DFT results

gaseous WF4Cl, name: chlorotetrafluorotungsten by binary-encounter-Bethe (BEB) theory on Hartree-Fock orbitals with an ωB97M-V threshold (remark: not checked against measurements; Hartree-Fock's electronic state may differ from DFT's) => total electron-impact ionization cross section Q_ion(10 eV) 0.0263 Å², total electron-impact ionization cross section Q_ion(12 eV) 0.132 Å², total electron-impact ionization cross section Q_ion(15 eV) 0.349 Å², total electron-impact ionization cross section Q_ion(20 eV) 1.47 Å², total electron-impact ionization cross section Q_ion(30 eV) 4.54 Å², total electron-impact ionization cross section Q_ion(50 eV) 7.83 Å²